| Formula | Theory | Remark | Result |
|---|---|---|---|
| the Σ13 (431)[-111] symmetric tilt grain boundary in bcc W | RPBE | the same calculation in r2SCAN missed its lab check | GB energy 2.267 J m⁻² |
| the Σ9 (221)[1-10] symmetric tilt grain boundary in diamond-cubic Si | r²SCAN | not checked against measurements | GB energy 0.226 J m⁻²; grain boundary expansion (excess volume per unit area) 0.08 Å |
| Σ27 (115)[1-10] symmetric tilt grain boundary in CsCl-type RuAl | r²SCAN | not checked against measurements | GB energy 1.733 J m⁻²; V_exc per unit area 0.25 Å |
| (20-21)[1-210] symmetric tilt grain boundary of hcp Zr | r²SCAN | this method missed its lab check | GB energy 0.397 J m⁻²; V_exc per unit area -0.04 Å |